InAs/In0.625Ga0.375As0.625Sb0.375 on InAs(001)
functional: HSE06 + SOC
electron barrier from the first layer into the second: 0.247 eV
hole barrier from the first layer into the second: -0.293 eV
theoretical first layer's gap: 0.300 eV
theoretical second layer's gap: 0.254 eV

La0.5Bi0.5Ga0.5Sc0.5O3/KTaO3 on BaTiO3(001)
functional: a dielectric-dependent hybrid + SOC
remark: this method failed a lab check: barrier for electrons
electron barrier from the first layer into the second: -1.012 eV

Hg0.25Zn0.75S/Zn0.4375Mg0.5625S on Zn0.4375Mg0.5625S(001)
functional: HSE06 + SOC
electron barrier from the first layer into the second: 0.906 eV
hole barrier from the first layer into the second: 0.727 eV
theoretical first layer's gap: 2.303 eV
theoretical second layer's gap: 3.936 eV

AlxGa1−xSb (x = 0.0625)/AlxGa1−xSb (x = 0.3125) on GaSb(001)
functional: HSE06 + SOC
electron barrier from the first layer into the second: 0.236 eV
hole barrier from the first layer into the second: 0.107 eV
theoretical first layer's gap: 0.640 eV
theoretical second layer's gap: 0.984 eV

In0.25Ga0.75As/GaAs0.6875P0.3125 on GaAs(110)
functional: HSE06 + SOC
electron barrier from the first layer into the second: 0.282 eV
hole barrier from the first layer into the second: 0.247 eV
theoretical first layer's gap: 0.976 eV
theoretical second layer's gap: 1.505 eV

KNbxSb1−xO3 (x = 0.25)/CaSnO3 on CaSnO3(001)
functional: a dielectric-dependent hybrid + SOC
remark: this method failed a lab check: barrier for electrons
electron barrier from the first layer into the second: 1.322 eV

K0.5Ag0.5NbO3/Ca0.5Pb0.5SnO3 on Ca0.5Pb0.5SnO3(001)
functional: a dielectric-dependent hybrid + SOC
remark: this method failed a lab check: barrier for electrons
electron barrier from the first layer into the second: 0.970 eV

AlAs0.9375Sb0.0625/Al0.375Ga0.625As on Al0.375Ga0.625As(001)
functional: HSE06 + SOC
electron barrier from the first layer into the second: 0.222 eV
hole barrier from the first layer into the second: -0.202 eV
theoretical first layer's gap: 1.787 eV
theoretical second layer's gap: 1.807 eV

InxGa1−xP (x = 0.5625)/InxAl1−xP (x = 0.5) on Al0.9375Ga0.0625As(001)
functional: HSE06 + SOC
electron barrier from the first layer into the second: 0.052 eV
hole barrier from the first layer into the second: 0.314 eV
theoretical first layer's gap: 1.828 eV
theoretical second layer's gap: 2.194 eV

GaAs0.5625P0.3125Sb0.125/Al0.5625Ga0.4375As0.9375P0.0625 on GaAs(001)
functional: HSE06 + SOC
electron barrier from the first layer into the second: 0.159 eV
hole barrier from the first layer into the second: 0.443 eV
theoretical first layer's gap: 1.354 eV
theoretical second layer's gap: 1.956 eV

CdS/Hg0.4375Zn0.5625Se on InP(001)
functional: HSE06 + SOC
electron barrier from the first layer into the second: -0.327 eV
hole barrier from the first layer into the second: -0.779 eV
theoretical first layer's gap: 2.092 eV
theoretical second layer's gap: 0.986 eV

InP/In0.75Al0.1875Ga0.0625P on InP(001)
functional: HSE06 + SOC
electron barrier from the first layer into the second: 0.236 eV
hole barrier from the first layer into the second: 0.016 eV
theoretical first layer's gap: 1.384 eV
theoretical second layer's gap: 1.636 eV